Computed values

gaseous Si3O2Cl8 (SMILES Cl[Si](Cl)(Cl)O[Si](Cl)(Cl)O[Si](Cl)(Cl)Cl), from the crystal with space group Pnma, 4 formula units per primitive cell
functional: rev-vdW-DF2
permanent dipole moment: 0.01 D
lowest harmonic frequency ω_min: 11 cm⁻¹
mean Si–Cl bond distance: 2.031 angstrom
mean Si–O bond distance: 1.627 angstrom

Mo(N(CH3)2)4 adsorbed on Mo(110) precovered with 9.1 NH per nm², slab area 1.75 × 10⁻¹⁴ cm² per cell
functional: RPBE//rev-vdW-DF2
remark: the same calculation in rev-vdW-DF2 missed its lab check on clean surfaces; the layer rearranges into a higher form than its reference, and a lower one may exist
surface binding energy of the adsorbate, E_b (negative if bound): 2.77 eV